In2Ga2Sb3P (R3m), +4.5% uniaxial strain along [11-20]
functional: PET-OMAD-S (machine-learned potential)
energy difference ΔE with respect to the unstrained lattice: 10.70 meV atom⁻¹
uniaxial stress (tension positive): 2.541 GPa